DFT results

Q: What does r2SCAN+rVV10 give for O3 adsorbed on fluorinated bixbyite Y2O3(111), with 3.1 bridging F per nm² (coverage 0.52 per nm², intact) (remark: the gap nearly closes, so it's sensitive to the cell and method)?
A: The distortion energy of the surface on adsorption is 0.17 eV, the adsorbate distortion energy is 0.12 eV, the ΔE$_{int}$ of the deformed adsorbate and slab is -1.41 eV, the nonlocal dispersion contribution to the adsorption energy is -0.20 eV, the adsorption ΔZPE is 0.04 eV and the ω$_{max}$ of the adsorbate (harmonic) is 1089 1/cm.

Task: estimate the r2SCAN+rVV10 result for WF$_{6}$ adsorbed on GaN(0001) with OH on 3/4 of the top Ga atoms and H$_{2}$O on the remaining 1/4 (non-dissociative adsorption, θ = 0.95 nm⁻²) (remark: the slab has an unscreened polarization field; the surface is metastable, as it has a lower form; a bond of the surface opens).
Answer: distortion energy of the surface on adsorption 2.98 eV, adsorbate distortion energy 3.60 eV, ΔE$_{int}$ of the deformed adsorbate and slab -8.30 eV and nonlocal dispersion contribution to the adsorption energy -0.42 eV

Task: estimate the r2SCAN+rVV10 result for NH2 adsorbed on Si(100)-(2×1), with one F on each dimer atom (coverage 0.85 per nm², intact) (remark: at best metastable, as a reacted form is lower in r2SCAN+rVV10; a bond of the surface opens).
Answer: distortion energy of the surface on adsorption 1.89 eV, adsorbate distortion energy 0.06 eV, ΔE$_{int}$ of the deformed adsorbate and slab -4.41 eV, nonlocal dispersion contribution to the adsorption energy -0.13 eV, adsorption ΔZPE 0.17 eV and ω$_{max}$ of the adsorbate (harmonic) 3642 1/cm

Q: What does r2SCAN+rVV10 give for AlEt3 adsorbed on amorphous Si3N4 with 4.3 NH2 and 4.3 NH per nm² (coverage 0.86 per nm², intact) (remark: one small patch, and a learned potential made the glass; the surface is metastable, as it has a lower form)?
A: The distortion energy of the surface on adsorption is 0.37 eV, the adsorbate distortion energy is 0.47 eV, the ΔE$_{int}$ of the deformed adsorbate and slab is -2.62 eV and the nonlocal dispersion contribution to the adsorption energy is -0.52 eV.